Calculated properties

amorphous InGaZnO4 (cooled at 3 K/ps), Ga atom (neighbours O at 1.81, 1.84 and 1.92 Å; H at 1.64 Å; nearest metal Zn at 3.05 Å; 1.64 Å from the defect) at an O vacancy holding two H (charge 0; as two H on metals; the missing O was bonded to 1 In, 1 Ga and 2 Zn; nearest metals Ga at 1.9 Å, Zn at 2.2 Å, In at 2.4 Å, Zn at 2.5 Å and Ga at 3.5 Å) / LAK on r²SCAN geometries (remark: such values missed their lab check; a learned potential made the glass) / gallium-71 quadrupolar coupling C_Q: -15.0 MHz / η_Q: 0.30